Simulation summary

When a (010) slab of Ag2HgGeSeS3 [P1] is calculated with r2SCAN+rVV10, the specific surface energy is 0.45 J/m2.

We ran r²SCAN on a (100) slab of Rh2ZrGa [I4/mmm] and found that its specific surface energy is 2.02 J/m2.

When a (010) slab of FeB-type ThSi is calculated with r²SCAN, the specific surface energy is 1.17 J/m2.

We ran r2SCAN+rVV10 on a (111) slab of SbTe2F6 [P-1] and found that its specific surface energy is 0.13 J/m2.

We ran r²SCAN on a (111) slab of Ag2O3 [Fdd2] and found that its specific surface energy is 0.85 J/m2.

We ran r²SCAN on a (123) slab of Er3Rh3Ga8 [Immm] and found that its specific surface energy is 1.35 J/m2.

When a (110) slab of Ag2HgSiSeS3 [Cm] is calculated with r2SCAN+rVV10, the specific surface energy is 0.44 J/m2.

We ran r²SCAN on the (10-13) surface of Zr3N [P63/mmc] and found that its specific surface energy is 1.77 J/m2.

We ran r2SCAN+rVV10 on the (10-12) surface of SrIn2 [P63/mmc] and found that its specific surface energy is 0.83 J/m2.

We ran r²SCAN on the (100) surface of MnZn13 [C2/m] (remark: perhaps lowered by a distortion) and found that its specific surface energy is 0.85 J/m2.

When a (20-1) slab of BiSc3S6 [P2_1/m] is calculated with r2SCAN+rVV10, the specific surface energy is 0.62 J/m2.

We ran r²SCAN on the (310) surface of Zr2MoSi2 [P4/mbm] and found that its specific surface energy is 2.39 J/m2.